DFT results

r2SCAN+U predicts that CoSc2O4 [Pnma] has a calculated band gap of 3.30 eV.

optB86b-vdW predicts that Ba2ZnAs2S6 [P2_1] has a magnetic moment of 0.00 μB/atom.

Experimentally, PdSe (P42/m) has a band gap of 0.2 eV (B34, polycrystal, thermal gap, n-type). HSE06 predicts that PdSe [P42/m] has a calculated band gap of 0.33 eV.

r2SCAN+rVV10 gives Bi4Se3S3 [Pmc2_1] a formation energy of -0.43 eV/atom.